DFT results

Formula	Space group	System	Functional	Remark	Result	measured
LiBa5Nb4O15	R-3m	neutral Nb interstitial, 25-atom cell	PBEsol	-	electronic density of states near the Fermi level (within about 0.4 eV) 0.271 states/eV per atom	-
L12 TiAl3	Pm-3m	-	AM05	-	electronic density of states near the Fermi level (within about 0.4 eV) 0.572 states/eV per atom	-
C$_{2}$Hf$_{7}$N$_{5}$	I4/mmm, tetragonal	Mo$_{Hf}$ center (site 3 of 4), doped with 14.3% molybdenum	r2SCAN-L	-	electronic density of states near the Fermi level (within about 0.4 eV) 0.321 states/eV per atom	-
AgPd5InSb	I4mm	-	HSE06	-	electronic density of states near the Fermi level (within about 0.4 eV) 0.298 states/eV per atom	-
CNNbTa	P3m1, trigonal	F$_{N}$ center, doped with 11.1% fluorine	PBEsol	-	electronic density of states near the Fermi level (within about 0.4 eV) 0.446 states/eV per atom	-
C$_{2}$HfTa$_{3}$	P6$_{3}$/mmc, hexagonal	neutral v$_{Ta}$ center (6-fold site), 48-atom simulation cell	r²SCAN	-	electronic density of states near the Fermi level (within about 0.4 eV) 0.585 states/eV per atom	-
As$_{2}$Ga$_{3}$In$_{3}$N$_{4}$	Cm, monoclinic	neutral v$_{In}$ center (next to 3 N), 36-atom simulation cell	r²SCAN	-	electronic density of states near the Fermi level (within about 0.4 eV) 0.088 states/eV per atom	-
Al$_{4}$AsGa$_{4}$N$_{7}$	Cm, monoclinic	Zn$_{Al}$ center (site 1 of 4), 1 in every 8 substituted	PBEsol	-	electronic density of states near the Fermi level (within about 0.4 eV) 0.018 states/eV per atom	-
Hf$_{3}$Ru$_{4}$Ta	P4/mmm, tetragonal	-	SCAN+rVV10	-	electronic density of states near the Fermi level (within about 0.4 eV) 0.606 states/eV per atom	-
GeMn$_{2}$S$_{4}$	Fd-3m, cubic	-	PBEsol	-	electronic density of states near the Fermi level (within about 0.4 eV) 0.687 states/eV per atom; spin polarization P close to the Fermi level -40.80 %; highest spin moment of any atom 1.883 Bohr magnetons	GeMn2S4 (orthorhombic, Pnma): ordered moment = 4.7 μB (for Mn, 4.2 K)
As$_{2}$Sc$_{5}$Se$_{2}$	Cmce, orthorhombic	-	HISS	-	electronic density of states near the Fermi level (within about 0.4 eV) 0.549 states/eV per atom	-
Cu$_{3}$MnTe$_{4}$	P-43m, cubic	-	LDA	-	electronic density of states near the Fermi level (within about 0.4 eV) 0.565 states/eV per atom; spin polarization P close to the Fermi level 31.42 %; highest spin moment of any atom 2.715 Bohr magnetons	-
Au$_{2}$BiIn	Pm, monoclinic	neutral Au$_{i}$ center, 24-atom simulation cell	r²SCAN	-	electronic density of states near the Fermi level (within about 0.4 eV) 0.359 states/eV per atom	-
Mg5PtZn4	P4/mmm	-	HSE06	doubtful	electronic density of states near the Fermi level (within about 0.4 eV) 0.234 states/eV per atom	-
Cu$_{4}$Zn$_{3}$	I4/mmm, tetragonal	Mg$_{Zn}$ center (next to 6 Cu and 8 Zn), 1 in every 15 substituted	r2SCAN+rVV10	-	electronic density of states near the Fermi level (within about 0.4 eV) 0.252 states/eV per atom	-
CdGe$_{2}$Na$_{6}$	C2/m, monoclinic	neutral v$_{Ge}$ center, 36-atom simulation cell	AM05	-	electronic density of states near the Fermi level (within about 0.4 eV) 0.271 states/eV per atom	-
NiPPt$_{5}$	P4/mmm, tetragonal	Zn$_{Ni}$ center, 1 in every 4 substituted	PBEsol	doubtful	electronic density of states near the Fermi level (within about 0.4 eV) 0.909 states/eV per atom; spin polarization P close to the Fermi level -7.84 %; highest spin moment of any atom 0.837 Bohr magnetons	-
Ca$_{2}$P$_{3}$Pt$_{7}$Sc	I-4m2, tetragonal	neutral Sc$_{i}$ center, 26-atom simulation cell	r²SCAN	-	electronic density of states near the Fermi level (within about 0.4 eV) 0.320 states/eV per atom	-
AgFr$_{2}$I$_{6}$Tl	Fm-3m, cubic	Mg$_{Tl}$ center, 1 in every 4 substituted	SCAN+rVV10	doubtful	electronic density of states near the Fermi level (within about 0.4 eV) 0.537 states/eV per atom	-
Sc4BiSb2	I-42d	-	HSE06	-	electronic density of states near the Fermi level (within about 0.4 eV) 0.841 states/eV per atom	-
Pd2CuSn	P4/mmm	neutral Sn-on-Cu antisite, 32-atom cell	HSE06	-	electronic density of states near the Fermi level (within about 0.4 eV) 0.354 states/eV per atom	-
AuSn$_{3}$Te$_{4}$	R3m, rhombohedral	-	r²SCAN	-	electronic density of states near the Fermi level (within about 0.4 eV) 0.363 states/eV per atom	-
AlNb$_{2}$Ru$_{4}$Ti	R-3m, rhombohedral	Pb$_{Al}$ center, 1 in every 4 substituted	HSE06	-	electronic density of states near the Fermi level (within about 0.4 eV) 0.301 states/eV per atom	-
Sr2HfIrO6	C2/m, #12	-	BEEF-vdW	-	electronic density of states near the Fermi level (within about 0.4 eV) 0.394 states/eV per atom; spin polarization P close to the Fermi level -38.33 %; highest spin moment of any atom 0.601 Bohr magnetons	-